Calculated properties

| crystal | space group | functional | constant-volume specific heat capacity at 298 K [kJ/(kg K)] |
|---|---|---|---|
| Ba2Co2ClF7 | P21/m | r2SCAN+U | 0.479 |
| lanthanum silver selenide LaAgSe₂ | P2₁/c | r2SCAN+rVV10 | 0.239 |
| strontium gallium sulfide Sr₂Ga₂S₅ | Pbca | DFT-r2SCAN | 0.432 |
| KNiP3O9 | R3 | r2SCAN+U | 0.674 |
| Rb₃PS₄ | Pnma | r2SCAN+rVV10 | 0.434 |
| RbPrS2 | R-3m | r2SCAN+rVV10 | 0.326 |
| LiH₂AsO₄ | Pna2₁ | DFT-r2SCAN | 0.769 |
| Mg2CdZnSe4 | I-42m | r2SCAN+rVV10 | 0.344 |